Calculated properties

compound & system & method & remark & short lattice constant of the pseudocubic cell [Å] & intermediate edge length of the pseudocubic cell [Å] & largest of the three pseudocubic cell lengths [Å] \\
\hline
Sr/Mo co-doped tetragonal HfO2 (P42/nmc) with 3.12% Sr and 3.12% Mo on the cation sites & stress-free, one quasi-random Hf30SrMoO64 cell & LDA & not checked against measurements; the tetragonal cell is distorted, and is tetragonal only on average & 5.018 & 5.035 & 5.116 \\
antipolar orthorhombic Hf0.5Zr0.5O2 (space group Pbca) with substitutional lanthanum at 6.25% of cation sites, charge-compensating vacancies at 1.56% of O sites and uncompensated vacancies at another 3.12% of O sites & stress-free, one quasi-random Hf15Zr15La2O61 cell & r2SCAN+rVV10 & not checked against measurements & 5.026 & 5.094 & 5.265 \\
Sc/V co-doped tetragonal HfO2 (P42/nmc) with 3.12% Sc and 3.12% V on the cation sites & stress-free, one quasi-random Hf30ScVO64 cell & r2SCAN & not checked against measurements; the tetragonal cell is distorted, and is tetragonal only on average & 5.060 & 5.082 & 5.215 \\
gallium-doped ZrO2 in the polar Pca2_1 phase, Ga on 6.25% of cation sites with compensating V_O on 1.56% of O sites & clamped to the polar phase's (111) plane at +1% biaxial strain, in its own lowest orientation, one quasi-random Zr30Ga2O63 cell & LDA & not checked against measurements & 5.020 & 5.035 & 5.223 \\